Compound	System	Functional	Remark	Result
clean TiN(100) surface	reaction C3H7Cl2Si* + H2 → C3H8Cl2Si + H* at a full inhibitor layer of trichloro(propyl)silane (bound by Si(nPr)Cl3 → SiC3H7Cl2* + Cl*; 1.7 per nm²), cell footprint 1.78 nm²	optB88-vdW//r²SCAN+rVV10	r2SCAN+rVV10 missed its lab check on layers' densities and losses	barrier height measured from the adsorbed state 1.37 eV; saddle-point energy relative to the isolated reactants 1.08 eV; adsorbed-product state energy with respect to the isolated reactants 0.58 eV; ΔE_rxn (separated reactants → separated products) 2.15 eV; byproduct desorption energy, E_des 1.57 eV
aminated m-HfO2(001) (3.8 μ-NH2 and 3.8 μ-OH per nm²)	reaction Mo(CO)6 → Mo(CO)5* + CO, cell footprint 1.06 nm²	optB88-vdW//r²SCAN+rVV10	r2SCAN+rVV10 missed its lab check on barriers; the slab has a lower form	barrier height measured from the adsorbed state 1.30 eV; saddle-point energy relative to the isolated reactants 0.64 eV